With DFT-PBEsol, we obtain for Rb3Nb3O6(BO3)2 in P31m a maximum longitudinal piezoelectric stress coefficient of 4.17 C/m2, a maximum longitudinal piezoelectric strain coefficient of 42.1 pC/N, a maximum longitudinal piezoelectric voltage coefficient of 122.3 mV m/N, a largest shear component of the piezoelectric tensor d_ij of 38.2 pC/N, a hydrostatic piezoelectric coefficient d_h of 27.4 pC/N and a maximum electromechanical coupling coefficient k_t² of 46.2 %.

Calculations on CeZr₂O₆ in Pca2₁, no. 29 with DFT-PBEsol yield a maximum longitudinal piezoelectric stress coefficient of 0.73 C/m2, a maximum longitudinal piezoelectric strain coefficient of 2.9 pC/N, a maximum longitudinal piezoelectric voltage coefficient of 11.7 mV m/N, a largest shear component of the piezoelectric tensor d_ij of 5.9 pC/N, a hydrostatic piezoelectric coefficient d_h of 3.9 pC/N and a maximum electromechanical coupling coefficient k_t² of 0.7 %.

With DFT-PBEsol, we obtain for Na₂ZnSiS₄ in Pc, no. 7 a maximum longitudinal piezoelectric stress coefficient of 0.64 C/m2, a maximum electromechanical coupling coefficient k_t² of 9.9 %, a highest piezoelectric coupling k² for thickness-shear vibration of 20.1 %, a highest e31,f of a substrate-clamped film of 0.94 C/m2 and a largest ratio of the squared effective piezoelectric coefficient e31,f to the absolute permittivity of 10.4 GPa.

Calculations on Na2Li4Br3Cl3 in Cm with DFT-PBEsol yield a maximum longitudinal piezoelectric stress coefficient of 0.64 C/m2, a maximum electromechanical coupling coefficient k_t² of 30.5 %, a highest piezoelectric coupling k² for thickness-shear vibration of 56.5 %, a highest e31,f of a substrate-clamped film of 0.89 C/m2 and a largest ratio of the squared effective piezoelectric coefficient e31,f to the absolute permittivity of 10.4 GPa.

Calculations on BaSmO(BO₃) in P6̄m2, no. 187 with DFT-PBEsol yield a maximum longitudinal piezoelectric stress coefficient of 2.30 C/m2, a maximum longitudinal piezoelectric strain coefficient of 26.5 pC/N, a maximum longitudinal piezoelectric voltage coefficient of 58.7 mV m/N, a largest shear component of the piezoelectric tensor d_ij of 53.0 pC/N, a hydrostatic piezoelectric coefficient d_h of 0.0 pC/N and a maximum electromechanical coupling coefficient k_t² of 8.9 %.

Calculations on K₆CdTe₄ in P6₃mc, no. 186 with DFT-r2SCAN yield a maximum longitudinal piezoelectric stress coefficient of 0.38 C/m2, a maximum longitudinal piezoelectric strain coefficient of 39.5 pC/N, a maximum longitudinal piezoelectric voltage coefficient of 457.4 mV m/N, a largest shear component of the piezoelectric tensor d_ij of 41.1 pC/N, a hydrostatic piezoelectric coefficient d_h of 13.6 pC/N and a maximum electromechanical coupling coefficient k_t² of 10.9 %.

With DFT-PBEsol, we obtain for Li2HgGeO4 in I-42m a maximum longitudinal piezoelectric stress coefficient of 0.90 C/m2, a maximum longitudinal piezoelectric strain coefficient of 9.0 pC/N, a maximum longitudinal piezoelectric voltage coefficient of 78.0 mV m/N, a largest shear component of the piezoelectric tensor d_ij of 16.2 pC/N, a hydrostatic piezoelectric coefficient d_h of 0.0 pC/N and a maximum electromechanical coupling coefficient k_t² of 4.9 %.

Calculations on AgGaSiSe₄ in I4̄, no. 82 with DFT-r2SCAN yield a maximum longitudinal piezoelectric stress coefficient of 0.18 C/m2, a maximum longitudinal piezoelectric strain coefficient of 3.8 pC/N, a maximum longitudinal piezoelectric voltage coefficient of 45.8 mV m/N, a largest shear component of the piezoelectric tensor d_ij of 7.6 pC/N, a hydrostatic piezoelectric coefficient d_h of 0.0 pC/N and a maximum electromechanical coupling coefficient k_t² of 0.6 %.

Calculations on DyGeBO₅ in P3₁, no. 144 with DFT-PBEsol yield a maximum longitudinal piezoelectric stress coefficient of 0.75 C/m2, a maximum longitudinal piezoelectric strain coefficient of 3.4 pC/N, a maximum longitudinal piezoelectric voltage coefficient of 33.7 mV m/N, a largest shear component of the piezoelectric tensor d_ij of 7.1 pC/N, a hydrostatic piezoelectric coefficient d_h of 2.3 pC/N and a maximum electromechanical coupling coefficient k_t² of 1.3 %.

Calculations on KTa₄O₉F₃ in P2₁3, no. 198 with DFT-PBEsol yield a maximum longitudinal piezoelectric stress coefficient of 0.01 C/m2, a maximum longitudinal piezoelectric strain coefficient of 0.1 pC/N, a maximum longitudinal piezoelectric voltage coefficient of 0.6 mV m/N, a largest shear component of the piezoelectric tensor d_ij of 0.2 pC/N, a hydrostatic piezoelectric coefficient d_h of 0.0 pC/N and a maximum electromechanical coupling coefficient k_t² of 0.0 %.

With DFT-PBEsol, we obtain for NaBaPtH₅ in Imm2, no. 44 a maximum longitudinal piezoelectric stress coefficient of 0.54 C/m2, a maximum longitudinal piezoelectric strain coefficient of 24.2 pC/N, a maximum longitudinal piezoelectric voltage coefficient of 207.7 mV m/N, a largest shear component of the piezoelectric tensor d_ij of 44.4 pC/N, a hydrostatic piezoelectric coefficient d_h of 5.2 pC/N and a maximum electromechanical coupling coefficient k_t² of 6.7 %.

Calculations on Li₂CaSnS₄ in Pmn2₁, no. 31 with DFT-PBEsol yield a maximum longitudinal piezoelectric stress coefficient of 0.91 C/m2, a maximum longitudinal piezoelectric strain coefficient of 65.7 pC/N, a maximum longitudinal piezoelectric voltage coefficient of 415.5 mV m/N, a largest shear component of the piezoelectric tensor d_ij of 75.0 pC/N, a hydrostatic piezoelectric coefficient d_h of 15.4 pC/N and a maximum electromechanical coupling coefficient k_t² of 21.5 %.

Calculations on Li2CaSiO4 in Cm with DFT-PBEsol yield a maximum longitudinal piezoelectric stress coefficient of 0.74 C/m2, a maximum longitudinal piezoelectric strain coefficient of 13.1 pC/N, a maximum longitudinal piezoelectric voltage coefficient of 104.7 mV m/N, a largest shear component of the piezoelectric tensor d_ij of 38.9 pC/N, a hydrostatic piezoelectric coefficient d_h of 1.6 pC/N and a maximum electromechanical coupling coefficient k_t² of 4.5 %.

With DFT-PBEsol, we obtain for NaGeBr₃ in R3c, no. 161 a maximum longitudinal piezoelectric stress coefficient of 1.67 C/m2, a maximum longitudinal piezoelectric strain coefficient of 113.3 pC/N, a maximum longitudinal piezoelectric voltage coefficient of 278.4 mV m/N, a largest shear component of the piezoelectric tensor d_ij of 112.0 pC/N, a hydrostatic piezoelectric coefficient d_h of 166.9 pC/N and a maximum electromechanical coupling coefficient k_t² of 54.8 %.

Calculations on CeHf₂O₆ in Pca2₁, no. 29 with DFT-r2SCAN yield a maximum longitudinal piezoelectric stress coefficient of 2.78 C/m2, a maximum longitudinal piezoelectric strain coefficient of 16.8 pC/N, a maximum longitudinal piezoelectric voltage coefficient of 62.1 mV m/N, a largest shear component of the piezoelectric tensor d_ij of 25.9 pC/N, a hydrostatic piezoelectric coefficient d_h of 27.8 pC/N and a maximum electromechanical coupling coefficient k_t² of 14.9 %.

With r2SCAN+rVV10, we obtain for CsLiMoO4 in R3 a maximum longitudinal piezoelectric stress coefficient of 0.38 C/m2, a hydrostatic piezoelectric coefficient d_h of 7.9 pC/N and a minimum principal strain per unit electric field along the polar axis of -7.2 pC/N.

With DFT-PBEsol, we obtain for Lu₃AlS₆ in R3, no. 146 a maximum longitudinal piezoelectric stress coefficient of 0.37 C/m2, a maximum longitudinal piezoelectric strain coefficient of 2.9 pC/N, a maximum longitudinal piezoelectric voltage coefficient of 18.4 mV m/N, a largest shear component of the piezoelectric tensor d_ij of 4.0 pC/N, a hydrostatic piezoelectric coefficient d_h of 3.4 pC/N and a maximum electromechanical coupling coefficient k_t² of 0.7 %.

With DFT-PBEsol, we obtain for NaOH in Cmc2₁, no. 36 a maximum longitudinal piezoelectric stress coefficient of 0.33 C/m2, a maximum longitudinal piezoelectric strain coefficient of 13.7 pC/N, a maximum longitudinal piezoelectric voltage coefficient of 109.6 mV m/N, a largest shear component of the piezoelectric tensor d_ij of 21.9 pC/N, a hydrostatic piezoelectric coefficient d_h of 2.4 pC/N and a maximum electromechanical coupling coefficient k_t² of 1.7 %.

With DFT-r2SCAN, we obtain for Li₂HgOF₂ in Cmc2₁, no. 36 a maximum longitudinal piezoelectric stress coefficient of 0.22 C/m2, a maximum longitudinal piezoelectric strain coefficient of 6.9 pC/N, a maximum longitudinal piezoelectric voltage coefficient of 117.9 mV m/N, a largest shear component of the piezoelectric tensor d_ij of 14.7 pC/N, a hydrostatic piezoelectric coefficient d_h of 2.5 pC/N and a maximum electromechanical coupling coefficient k_t² of 1.7 %.

With DFT-PBEsol, we obtain for CsPbF₃ in Cm, no. 8 a maximum longitudinal piezoelectric stress coefficient of 1.12 C/m2.

With DFT-PBEsol, we obtain for MgP₂H₄ in Pna2₁, no. 33 a maximum longitudinal piezoelectric stress coefficient of 0.02 C/m2, a maximum electromechanical coupling coefficient k_t² of 0.5 %, a highest piezoelectric coupling k² for thickness-shear vibration of 0.7 %, a highest e31,f of a substrate-clamped film of 0.02 C/m2 and a largest ratio of the squared effective piezoelectric coefficient e31,f to the absolute permittivity of 0.0 GPa.

Calculations on LaThTaO₆ in P6̄2c, no. 190 with DFT-r2SCAN yield a maximum longitudinal piezoelectric stress coefficient of 0.21 C/m2, a maximum longitudinal piezoelectric strain coefficient of 1.7 pC/N, a maximum longitudinal piezoelectric voltage coefficient of 9.3 mV m/N, a largest shear component of the piezoelectric tensor d_ij of 3.4 pC/N, a hydrostatic piezoelectric coefficient d_h of 0.0 pC/N and a maximum electromechanical coupling coefficient k_t² of 0.1 %.

With DFT-PBEsol, we obtain for Zn₂(NH₂)F₃ in Cm, no. 8 a maximum longitudinal piezoelectric stress coefficient of 0.53 C/m2, a maximum longitudinal piezoelectric strain coefficient of 14.3 pC/N, a maximum longitudinal piezoelectric voltage coefficient of 300.2 mV m/N, a largest shear component of the piezoelectric tensor d_ij of 15.4 pC/N, a hydrostatic piezoelectric coefficient d_h of 16.3 pC/N and a maximum electromechanical coupling coefficient k_t² of 14.5 %.

Calculations on Rb₂W₄O₁₃ in Cmm2, no. 35 with DFT-r2SCAN yield a maximum longitudinal piezoelectric stress coefficient of 3.93 C/m2, a hydrostatic piezoelectric coefficient d_h of 12.9 pC/N, a maximum electromechanical coupling coefficient k_t² of 41.0 %, a minimum principal strain per unit electric field along the polar axis of -11.2 pC/N, a highest piezoelectric coupling k² for thickness-shear vibration of 6.6 % and a highest e31,f of a substrate-clamped film of 2.41 C/m2.